In4TeSe2S (R3m), neutral interstitial indium (In_i), 32-atom cell / PBE+D3(BJ) / calculated energy of the lowest unoccupied state relative to the highest occupied state: 0.000 eV
Ga2AlNAs2 (Imm2), Bi substituting for As (next to 4 Ga), 1 in 10 / DFT (LDA) / calculated energy of the lowest unoccupied state relative to the highest occupied state: 0.000 eV
NbVO5 (Cc), substitutional nitrogen impurity at the oxygen site (N_O) (site 3 of 5), 10% N / DFT-r2SCAN / calculated energy of the lowest unoccupied state relative to the highest occupied state: 0.997 eV
ordered Si0.5Sn0.25Ge0.25 (P-4m2), substitutional aluminum impurity at the silicon site (Al_Si), 25% Al / DFT-r2SCAN / calculated energy of the lowest unoccupied state relative to the highest occupied state: 0.000 eV